DFT results

Compound, Symmetry, Case, Functional, Remark, Result
spinel Ni₂GeO₄, -, "Sn_Ni defect, 25% Sn", MGGAC, "doubtful: the moment doesn't fit the electron count, so bands are partly filled on this k-mesh", net spin moment of the cell 4.911 μB; largest spin moment on one atom 1.567 μB
orthorhombic Ba₂WO₅ (barium tungsten oxide), #62, "Mn_W defect, 1 in 4", r2SCAN meta-GGA, -, net spin moment of the cell 1 μB; largest spin moment on one atom 1.115 μB
Ru2Rh3CoAl6, I4/mmm, "neutral Ru-on-Al antisite (next to 2 Co, 4 Rh and 2 Ru), 24-atom cell", r2SCAN meta-GGA, doubtful, net spin moment of the cell 3.666 μB
monoclinic Y₂C₃N₆, #12, "As_C defect (site 2 of 2), 1 in 9", mBEEF, -, net spin moment of the cell 1 μB; largest spin moment on one atom 0.266 μB
beta-HgS, F-43m, "Zr substituting for Hg, 12.5% Zr", HSE06 hybrid DFT, "doubtful: a missing or small moment may come from starting with too little spin, or none", net spin moment of the cell 0.000 μB; largest spin moment on one atom 0.000 μB
triclinic La₂Si₂O₇, #1, "P_O defect (site 1 of 14), 1 in 28", r2SCAN+rVV10, -, net spin moment of the cell 1 μB; largest spin moment on one atom 0.383 μB
tetragonal Li₄OBr₂, #139, "Pt_Li defect (10-fold site), 1 in 36", PBEsol+SOC, doubtful, "net spin moment of the cell 0.146 μB; largest spin moment on one atom 0.080 μB; largest orbital moment on one atom, in size 0.047 μB"
chalcopyrite CdGeP₂, #122, "Ti_Cd defect, 1 in 8", r2SCAN+rVV10, -, net spin moment of the cell 2 μB; largest spin moment on one atom 1.239 μB
Sn4S3Se2Te3, Cm, "Fe substituting for Sn (next to 3 S, 2 Se and 1 Te), 1 in 8", HSE06 hybrid DFT, -, net spin moment of the cell 0.638 μB; largest spin moment on one atom 1.486 μB
cubic CrAl intermetallic, #227, "Va_Cr (q = 0) defect, 32-atom cell", optB88-vdW, "doubtful: the moment doesn't fit the electron count, so bands are partly filled on this k-mesh", net spin moment of the cell 4.272 μB; largest spin moment on one atom 2.275 μB
cubic Ba₂AlTaO₆ (barium aluminum tantalum oxide), #225, "Ta_Al (q = 0) defect, 40-atom cell", HSE06 hybrid DFT, doubtful, net spin moment of the cell 0.500 μB; largest spin moment on one atom 0.228 μB
RbLiCrO4, P63, "Pt substituting for Li, 1 in 6", DFT (PBEsol), -, net spin moment of the cell 1 μB; largest spin moment on one atom 0.720 μB